First-principles data

r2SCAN+rVV10//rev-vdW-DF2 predicts that the reaction Rh(EtCp)(cod)* + H* → Rh(cod)* + EtCpH* on Rh(211) (EtCpH: 1-ethylcyclopentadiene, cod: 1,5-cyclooctadiene) (remark: the same calculation in rev-vdW-DF2 missed its lab check; an adsorbate's ring lies on the surface, and has nearly left its metal; the saddle is only one stage's, and another may be higher; a lower path, on which other bonds change too, may exist; the barrier may be far too high, as the path may not begin at the reactant's lowest pose; DFT didn't follow the whole path; the slab's lower magnetic state isn't used) has an E<sub>TS</sub> − E<sub>IS</sub>, with the reactants adsorbed separately as the initial state of 1.16 eV.